Compound  Space group  Theory  Result
K3NaMnO3I2  C2/m, #12  r2SCAN+rVV10  ρ 2.82 g/cm3; crystal binding energy relative to isolated atoms 3.65 eV atom⁻¹
monoclinic NaSbS2  C2/c  r2SCAN  enthalpy of formation -0.8 eV atom⁻¹
MgBe4TeSe4  I-4, #82  HSEsol  enthalpy of formation -0.9 eV atom⁻¹
UOs  I213, #199  r2SCAN  magnetic moment per atom 0.0 μB/atom